Simulation summary

[BEEF-vdW + harmonic transition-state theory on rescaled rev-vdW-DF2 geometries and vibrations] inward S transport at the ε-TaN(10-11) surface terminated by N, S coverage 1.2 nm⁻², inward, lowest-energy surface site → lowest-energy site at 2.15–4.3 Å depth (remark: not checked against measurements; rough, as the saddle is mainly a motion of other atoms; the saddle leads to a state with a displaced host atom): log10 of the rate constant in s⁻¹ (200 °C) = -91.0, log10 of the rate constant in s⁻¹ (300 °C) = -73.0, log10 of the rate constant in s⁻¹ (400 °C) = -60.3
[optB88-vdW//rev-vdW-DF2] Al(CH3)2* → Al(CH3)* + CH3* on Rh(100) (remark: the same calculation in rev-vdW-DF2 missed its lab check; the saddle is mainly another motion than the bond's breaking): activation barrier from the adsorbed reactant = 0.07 eV
[r²SCAN] amorphous phase of In-Ga-Zn-O with 2:3:1 cation stoichiometry, In atom (bonded to 5 O; 3.96 Å from the defect) at an O vacancy holding one H (charge +1; as H on metal; the missing O was bonded to 3 In and 1 Ga; nearest metals In at 2.3 Å, In at 2.4 Å, Ga at 2.4 Å, In at 2.5 Å and Ga at 2.8 Å) (remark: such values missed their lab check, which had only other elements; a learned potential made the glass): quadrupole coupling C_Q of ¹¹⁵In = 189 MHz, field-gradient asymmetry η = 0.66
[rev-vdW-DF2] Mo(CH3C(CH2)(CH3)N)((CH3)3CN)(N(CH3)2)2 adsorbed on Mo/Si-terminated tetragonal MoSi2(110): shortest bond from adsorbate Mo to surface Si = 2.56 Å, shortest bond from adsorbate Mo to surface Mo = 2.96 Å, shortest bond from adsorbate C to surface Si = 1.95 Å, shortest bond from adsorbate C to surface Mo = 2.59 Å, shortest bond from adsorbate H to surface Mo = 2.01 Å, shortest bond from adsorbate N to surface Si = 1.87 Å
[HSE] baddeleyite (ZrO2), V(O)–Nb(Zr) pair, charge -2, spin 1/2, on the O site with 4 Zr at a mean 2.21 Å, about C1 symmetry, nucleus: O with 2 Zr at 1.99 to 2.08 Å and 1 Nb at 2.32 Å, 2.32 Å from the atom with the most spin: isotropic ¹⁷O hyperfine coupling a = -9.63 MHz, axial ¹⁷O hyperfine coupling b (A∥ = a + 2b) = -1.14 MHz, quadrupole coupling eQVzz/h of ¹⁷O = -0.70 MHz, field-gradient asymmetry η = 0.69, net spin on the atom (in its Voronoi cell) = 0.015 electrons, net s spin on the atom (in its PAW sphere) = 0.001 electrons
[r²SCAN] additional nickel atom in the amorphous GeSe matrix, EF = E_CBM − Eg/2 (remark: not checked against measurements; a learned potential made the glass): most stable charge state = 0.00 e
[r2SCAN ΔSCF on r2SCAN+rVV10 geometries] OH- and H-passivated Si(100)-2×1 (one of each per dimer, OH lining one side of the row and H the other), N atom (bonded to 2 C and Hf; one of 4 alike) of intact adsorbed Hf(NEtMe)4, surface coverage 0.42 nm⁻² (remark: its lab check passed, but had no case like this; the surface is metastable, as it has a lower form; at best metastable, as a reacted form is lower): core-level N 1s binding energy (from the vacuum level of the adsorbate-free surface, calibrated to one measured line) = 402.33 eV
[r2SCAN on HSE06 geometries] wurtzite GaN, Mn(Ga)–Be(Ga) pair, charge +1, spin 1, about Cs symmetry, nucleus: N with 1 Mn at 1.83 Å and 3 Ga at 2.02 to 2.04 Å, 1.83 Å from the atom with the most spin, mean of 2 alike (remark: in a test radical the isotropic part was over 25% off the all-electron value): isotropic ¹⁴N hyperfine coupling a = -1.32 MHz, axial ¹⁴N hyperfine coupling b (A∥ = a + 2b) = -1.53 MHz
[rev-vdW-DF2] hydroxylated α-cristobalite SiO2(101) (single silanols, 4.9 OH/nm²), band of the O-H stretch of hydrogen-bonded OH bonded to Si (the highest in wavenumber of 3 such; one mode per cell) at the reacting site after the step O-SiMe3* + Sn(NMe2)4 → O-Sn(NMe2)3* + SiMe3(NMe2) (earlier: SiMe3(NMe2) binds at O-H and loses NMe2 as HNMe2), 1.6 nm² supercell (remark: not checked against measurements; the product may have lower forms): infrared intensity (per cell, field normal to the surface) = 16 km/mol
[r²SCAN] NbB2 in P6/mmm, V on Nb's site: Bader charge of V = 1.28 e, magnetic moment of V = 1.15 μB, relaxation volume = -3.0 Å³, shortest V-B distance = 2.41 Å, shortest V-Nb distance = 3.10 Å
[r²SCAN] Pca2₁ HfO2 with 12.5% Al on cation sites, compensated by vacancies on 3.12% of O sites, (111) film with εxx = εyy = -2% in the film plane, one Hf28Al4O62 SQS supercell, homogeneous reversal, former spacer layers carrying the polarization afterwards and former polar layers acting as spacers (remark: the same calculation in r2SCAN+rVV10 missed its lab check; a more distorted form of the stress-free polar phase is lower; probably an upper bound; real films switch at far lower fields): intrinsic coercive field from the path's steepest slope (forward) = 5.7 MV/cm, intrinsic coercive field from the path's steepest slope (backward) = 9.1 MV/cm
[PBEsol (partly with r2SCAN force constants) + T-matrix and Boltzmann transport] diamond-cubic Ge, Ir(Ge) center, zero net charge, N↑ − N↓ = 1 (remark: the same calculation in r2SCAN missed its lab check; leaves out scattering by the defect's spin or reorientation; from a small supercell, whose images affect the defect strongly; the host's gap nearly or wholly closes in this functional; sensitive to a small gap between the defect's levels): threshold defect concentration (lowering the lattice thermal conductivity at 300 K by 10%) = 5.3e+18 cm⁻³, threshold defect concentration (lowering the lattice thermal conductivity at 300 K by 50%) = 1.1e+20 cm⁻³
[LAK on r2SCAN geometries] amorphous In-Ga oxide (In:Ga = 1:5), O atom (bonded to 4 Ga; 2.93 Å from the defect) at interstitial H (charge -1; as H on metal; nearest metals Ga at 1.5 Å, In at 2.2 Å, Ga at 2.7 Å, Ga at 3.1 Å and Ga at 3.2 Å) (remark: such values missed their lab check; a learned potential made the glass; usually not the lowest form at this charge): quadrupole coupling C_Q of ¹⁷O = -2.22 MHz
[LAK on r2SCAN geometries] amorphous In-Ga-Zn oxide (In:Ga:Zn = 3:2:1), Ga atom (bonded to 4 O; 3.85 Å from the defect) at interstitial H (charge -1; as a hydroxyl; nearest metals Ga at 2.3 Å, Ga at 2.6 Å, Zn at 2.6 Å, Ga at 2.7 Å and In at 2.9 Å) (remark: such values missed their lab check; a learned potential made the glass; it may ionize in a larger cell; metals trap two of the electrons, and in HSE06 such forms are almost never as stable as charge +1): quadrupole coupling C_Q of ⁷¹Ga = 11.7 MHz
[r²SCAN] amorphous In-Ga oxide (In:Ga = 1:1), O atom (bonded to 2 In and 1 Ga; 3.55 Å from the defect) at an O vacancy holding one H (charge +1; as H on metal; the missing O was bonded to 1 In and 2 Ga; nearest metals Ga at 1.9 Å, In at 2.2 Å, Ga at 2.4 Å, Ga at 2.9 Å and Ga at 3.5 Å) (remark: such values missed their lab check; a learned potential made the glass): quadrupole coupling C_Q of ¹⁷O = 4.30 MHz, field-gradient asymmetry η = 0.52
[RPBE ΔSCF on r2SCAN+rVV10 geometries] TiN(111) with a mixed O/OH termination (O:OH = 2:1) filling all sites of the next N layer, Si atom (in Cl5Si2; bonded to 3 Cl and Si) of the adsorbed product of the step O-H* + Si2Cl6 → O-Si(SiCl3)Cl2* + HCl (SiCl3 = trichlorosilyl), surface coverage 1.08 nm⁻² (remark: not checked against measurements; an idealized termination; the product may have lower forms): core-level Si 2p3/2 binding-energy shift (relative to Si bonded to 3 Cl and Si in gaseous Si2Cl6, after adding the adsorbate-free surface's work function) = -2.64 eV